Calculated properties

| compound | symmetry | system | functional | remark | result |
|---|---|---|---|---|---|
| wurtzite MgSe | P63mc | Na substituting for Mg, 1 in 18 | MACE-MPA-0 (machine-learned potential) | - | substitution energy 0.77 eV |
| KIn2ClBr2 | I4/mmm | (110) surface, 12.9 Å film | PET-MAD-S 1.6 (machine-learned potential) | - | surface energy 0.03 J/m2 |
| W3V5 | Cmmm, No. 65 | - | rVV10 | - | volume 14.7 Å³/atom |
| PtSeTe | P-3m1, No. 164 | neutral Te-on-Pt antisite defect (TePt) (next to 3 Se and 3 Te), 36-atom cell | DFT-LDA | - | density of states within about 0.4 eV of the Fermi level 0.365 states/eV per atom |
| (110)-oriented MoNbGe4 surface | C2/m, No. 12 | 9.3 Å film | DFT (PBEsol) | - | surface energy 1.86 J/m2 |
| (101)-oriented Au2LaCa2 surface | P4/mbm, No. 127 | 7.6 Å film | r2SCAN meta-GGA | - | surface energy 0.87 J/m2 |
| GaCu6Mn | Amm2, No. 38 | Cu-site Co (CoCu) (site 2 of 4), 1 in 24 | r2SCAN meta-GGA | - | lattice constant a 4.235 Å; lattice constant b 5.138 Å; lattice constant c 8.966 Å; mean distance from the doped site to its 12 nearest neighbours 2.569 Å; change in volume per atom -0.336 % |
| Cr3Si-type NiV3 | - | Ni-site Ti (Ti_Ni), 1 in 8 | DFT (PBEsol) | - | substitution energy 1.00 eV |
| Ba2SnBi2 | Cc | Sr substituting for Ba (7-fold site), 1 in 12 | MACE-MPA-0 (machine-learned potential) | - | substitution energy 0.19 eV |
| (0001)-oriented Mo3Nb2 surface | R-3m, No. 166 | 9.2 Å film | r2SCAN meta-GGA | - | mean distance to the nearest neighbour 2.630 Å; distance between the film's outermost nuclei 7.788 Å; shortest distance between two atoms 2.489 Å |
| Ti3Ta2NbRu6 | I4mm | neutral Ru-on-Ti antisite (site 3 of 3), 24-atom cell | HSE06 hybrid DFT | - | density of states within about 0.4 eV of the Fermi level 0.331 states/eV per atom |
| BiZnTi6 | Pm-3, No. 200 | - | r2SCAN meta-GGA | - | density of states within about 0.4 eV of the Fermi level 1.312 states/eV per atom |
| TaLaGe | - | thin film exposing the (100) face, about 8 Å thick (on the ordered crystal's own axes), with Ce for the outermost La | HSE06 hybrid DFT | - | calculated band gap 0.00 eV |
| CoHf6Se2 | P31m, No. 157 | Se-site Te (TeSe), 1 in 6 | PBEsol+DMFT | - | largest lasting moment of a d shell in the paramagnet 0.098 μB; largest instantaneous moment of a d shell 1.439 μB |
| Ru3PtNi2 | Pmma | (100) surface, 7.4 Å film | HSEsol | doubtful: it includes the strain energy of another functional's geometry | surface energy 2.90 J/m2 |
| BaMgF4 | Cmc21 | (010) surface, 21.9 Å film | DFT-LDA | doubtful: it includes the strain energy of another functional's geometry | surface energy 0.41 J/m2 |
| UNa2F6 | P-3, No. 147 | - | DFT (PBEsol) | - | lattice constant a 6.087 Å; lattice constant c 7.168 Å |
| (010)-oriented AlInS2 surface | Ima2, No. 46 | 9.0 Å film | HISS | doubtful: it includes the strain energy of another functional's geometry | surface energy 0.24 J/m2 |
| SnAuSb | F-43m, No. 216 | - | MACE-MPA-0 (machine-learned potential) | - | bulk modulus 65 GPa |
| α-niobium subcarbide | Pnma, No. 62 | Nb-site Sc (ScNb) (site 2 of 2), 1 in 16 | DFT (PBEsol) | - | substitution energy 0.56 eV |
| VOF3 | Cmc21 | sheet, 2 layers | mBEEF | - | electron affinity 6.66 eV |
| Rb2NbF6 | P-3m1 | O substituting for F, 8.33% O | DFT (PBEsol) | - | density of states within about 0.4 eV of the Fermi level 0.606 states/eV per atom |
| Sn4GeSe5 | I4, No. 79 | - | HSE06 hybrid DFT | doubtful: it includes the strain energy of another functional's geometry | formation energy -0.34 eV/atom |
| Pb6S5Se | P-3m1, No. 164 | neutral S monovacancy (VS) (site 1 of 3), 36-atom cell | r2SCAN+rVV10+SOC | - | calculated gap between filled and empty levels 0.000 eV |
| WCu2O4 | P-1, No. 2 | Cu-site Ca (CaCu) (site 1 of 5), 1 in 8 | vdW-DF | doubtful | net spin moment of the cell 0.001 μB; largest spin moment on one atom 0.000 μB |
| MoP2 | P21 | - | PET-OMat-S (machine-learned potential) | - | volume 14.8 Å³/atom |
| La5Mg4Sr | P4/mmm, No. 123 | La-site Y (YLa) (8-fold site), 1 in 20 | r2SCAN meta-GGA | - | lattice constant a 4.013 Å; lattice constant c 21.32 Å; mean distance from the doped site to its 8 nearest neighbours 3.354 Å; change in volume per atom -0.581 % |
| Ni2AuIn | P6mm | (10-10) surface, 5.8 Å film | HSEsol | - | calculated band gap 0.00 eV |
| SnAgMg | I4/mmm, No. 139 | - | r2SCAN meta-GGA | - | formation energy -0.07 eV/atom |
| Ti3Nb2C2N3 | I4/mmm | - | r2SCAN meta-GGA | - | lattice constant a 3.073 Å; lattice constant c 21.75 Å; density 6.394 g/cm³; mean distance to the nearest neighbour 2.149 Å; shortest distance between two atoms 2.126 Å |
| AuPd2Sc5 | I4/mcm, No. 140 | neutral Sc monovacancy (VSc) (12-fold site), 32-atom cell | DFT (PBEsol) | - | density of states within about 0.4 eV of the Fermi level 1.155 states/eV per atom |
| ZnSn2 | Fm-3m | Li substituting for Zn, 1 in 8 | HSE06 hybrid DFT | doubtful | density of states within about 0.4 eV of the Fermi level 0.287 states/eV per atom |